Simulation summary

CoMg14O16Zn (Pmmm)
functional: r2SCAN+U and HSE06
static dielectric constant: 10.5

BaDy2S4 (Pnma)
functional: r2SCAN+rVV10
S rms displacement from equilibrium along a, ⟨u_a²⟩^(1/2), at 298 K: 0.092 angstrom
RMS atomic displacement (S, b axis, 298 K): 0.084 angstrom
√⟨u_c²⟩ of S at 298 K: 0.091 angstrom

CuGeHo (P6_3mc)
functional: r²SCAN
energy of the highest-frequency phonon mode: 29 meV

HgSe2Zn (Pmn2_1), free carriers (electrons)
functional: r2SCAN + spin-orbit coupling
remark: The undoped crystal's own electrons and holes change the coefficient by 10 μV/K or more up to 10¹⁸ per cm³ at 600 K and up to 10¹⁸ at 900 K, and the second set's often at heavier doping and lower temperature too. Those values hang on the gap, and on giving electrons and holes the same relaxation time. r2SCAN usually makes a gap too narrow. HSE06 gives these bands a gap of 0.82 eV
S at carrier concentration 1e+18 cm⁻³ and T = 300 K: -137 μV K⁻¹
S at carrier concentration 1e+19 cm⁻³ and T = 300 K: -46 μV K⁻¹

InAl2P3 (Cc)
functional: r²SCAN
maximum Pockels coefficient r_max: 1.63 pm/V
(n³r)_max: 37.0 pm/V
maximum electro-optic figure of merit n³r/ε (ε along the field): 3.54 pm/V

OPSmZn (R-3m)
functional: r²SCAN
remark: 4f levels left out
hull distance: 0.0 meV/atom
density: 6.34 g/cm3

hexagonal Pd2Ge (P-62m), at 300 K
functional: r²SCAN
remark: metallic, and in good metals electrons carry most of the heat; the lattice part leaves out scattering by electrons, so may be too high
Wiedemann–Franz estimate of κe at T = 300 K: 44 W/(m K)
lattice contribution to the thermal conductivity: 1.1 W/(m K)
phonon thermal conductivity of the isotopically pure crystal: 1.1 W/(m K)
lattice thermal conductivity including grain-boundary scattering (100 nm grains): 1.0 W/(m K)
phononic thermal diffusivity: 0.43 mm²/s
volumetric heat capacity at constant volume: 2.63 MJ/(m³ K)
heat-capacity-weighted relative anharmonic linewidth (% of phonon frequency): 7.0

O17Pb15Ti (Pmm2)
functional: r2SCAN and r2SCAN+rVV10
maximum polar-mode LO frequency ωLO: 791 cm^-1

BiF6Rh (R-3)
functional: r²SCAN
wavenumber of the most intense infrared band: 457 cm^-1
intensity of the strongest IR band: 1337 km/mol
total infrared absorption intensity: 3332 km/mol
maximum polar-mode LO frequency ωLO: 581 cm^-1

tetragonal InTe2Tl, free carriers (electrons)
functional: r2SCAN + spin-orbit coupling
remark: The undoped crystal's own electrons and holes change the coefficient by 10 μV/K or more up to 10¹⁹ per cm³ at 900 K, and the second set's often at heavier doping and lower temperature too. Those values hang on the gap, and on giving electrons and holes the same relaxation time. r2SCAN usually makes a gap too narrow. HSE06 gives these bands a gap of 0.84 eV
S at carrier concentration 1e+18 cm⁻³ and T = 900 K: -333 μV K⁻¹
S at carrier concentration 1e+19 cm⁻³ and T = 900 K: -420 μV K⁻¹
S at carrier concentration 1e+20 cm⁻³ and T = 900 K: -245 μV K⁻¹
S at carrier concentration 1e+21 cm⁻³ and T = 900 K: -93 μV K⁻¹

CaO4Sr (C2)
functional: r²SCAN
remark: signs depend on the cell's orientation
ionic contribution to the electro-optic coefficient r32: 0.08 pm/V
ionic contribution to the electro-optic coefficient r43: -0.03 pm/V
ionic contribution to the electro-optic coefficient r63: -0.05 pm/V
ionic contribution to the electro-optic coefficient r52: 0.00 pm/V
ionic contribution to the electro-optic coefficient r22: -0.59 pm/V
ionic contribution to the electro-optic coefficient r41: 0.21 pm/V

CCr2V (Cmcm)
functional: r²SCAN
rate of change of the top mode's frequency with pressure: 3.5 cm-1/GPa
γi of the highest-frequency mode: 1.66
lowest Grüneisen parameter among modes from 50 cm-1 upward: 1.25
B: 300 GPa

Ge3As2Se6 (R-3m), electrons
functional: r2SCAN + spin-orbit coupling
remark: The undoped crystal's own electrons and holes change the coefficient by 10 μV/K or more up to 10¹⁹ per cm³ at 600 K and up to 10²⁰ at 900 K, and the second set's often at heavier doping and lower temperature too. Those values, of which some even have their sign reversed, hang on the gap, and on giving electrons and holes the same relaxation time. r2SCAN usually makes a gap too narrow. HSE06 gives these bands a gap of 0.54 eV
S at carrier concentration 1e+18 cm⁻³ and T = 300 K: -509 μV K⁻¹
S at carrier concentration 1e+19 cm⁻³ and T = 300 K: -314 μV K⁻¹
S at carrier concentration 1e+20 cm⁻³ and T = 300 K: -120 μV K⁻¹
S at carrier concentration 1e+21 cm⁻³ and T = 300 K: -51 μV K⁻¹

AgCrS2 (R3m)
functional: r²SCAN
rate of change of the top mode's frequency with pressure: 5.7 cm-1/GPa
γi of the highest-frequency mode: 1.22
lowest Grüneisen parameter among modes from 50 cm-1 upward: 1.18
B: 83 GPa

Br4S9V4 (P4/nmm), at 300 K
functional: r2SCAN+rVV10
median group velocity of heat-carrying phonons along the direction of lowest thermal conductivity: 1.1 km s⁻¹
median lifetime of the phonons responsible for heat conduction along the hardest heat-flow direction: 18 ps

spinel Lu2MgSe4
functional: r2SCAN and r2SCAN+rVV10
electronic part of the relative permittivity (εel): 5.70
ionic contribution to the dielectric constant: 6.23
real part of the refractive index: 2.39
Δn: 0.000
sub-bandgap reflectance: 0.168
electronic polarizability αe: 27.0 Å³ per formula unit

IrSnY (Pnma)
functional: r²SCAN
Δa/a (%) per 1% ΔV/V: 0.53
Δb/b (%) per 1% ΔV/V: 0.27
linear strain along c (%) per 1% increase in volume: 0.20

Ca7Ir2NiO12 (R32)
functional: r2SCAN+U
mean vibrational frequency: 301 cm^-1
Debye temperature from the first moment of the phonon density of states: 578 K
width of the largest phonon bandgap: 25 cm^-1
zero-point vibrational energy (ZPVE): 56.0 meV/atom
cv at 298 K: 0.493 J g⁻¹ K⁻¹

BaCaFeN2 (C2/m), at 300 K
functional: r²SCAN
wavenumber below which modes carry 50% of the heat in a polycrystal with 100 nm grains: 58 cm^-1
wavenumber below which modes carry 90% of the heat in a polycrystal with 100 nm grains: 134 cm^-1

As2Ni3O8 (P-1), at 600 K
functional: r2SCAN+U
lattice thermal conductivity along the a axis within a single 100 nm grain: 2.5 W/(m K)
κL ∥ b (within one 100 nm grain): 2.4 W/(m K)
lattice thermal conductivity κL of an individual 100 nm crystallite along the c axis: 2.2 W/(m K)

AlHoO3 perovskite, at 600 K
functional: r²SCAN
lattice contribution to the thermal conductivity parallel to a: 4.8 W/(m K)
phonon thermal conductivity along b: 5.9 W/(m K)
lattice thermal conductivity along [001]: 5.6 W/(m K)

beta-BaHfO8P2, free carriers (electrons)
functional: HSE06 + spin-orbit coupling
S at carrier concentration 1e+18 cm⁻³ and T = 900 K: -606 μV K⁻¹
S at carrier concentration 1e+19 cm⁻³ and T = 900 K: -409 μV K⁻¹
S at carrier concentration 1e+20 cm⁻³ and T = 900 K: -218 μV K⁻¹
S at carrier concentration 1e+21 cm⁻³ and T = 900 K: -64 μV K⁻¹

Na2Pt(OH)6 (P-3)
functional: r2SCAN+rVV10
one-dimensional rms displacement of Na atoms at 298 K: 0.114 angstrom
one-dimensional rms displacement of Pt atoms at 298 K: 0.084 angstrom
one-dimensional rms displacement of O atoms at 298 K: 0.107 angstrom
one-dimensional rms displacement of H atoms at 298 K: 0.160 angstrom

Mg4Se5Zn (R3m)
functional: r2SCAN+rVV10 and r2SCAN
mean LO phonon frequency ωLO: 39 meV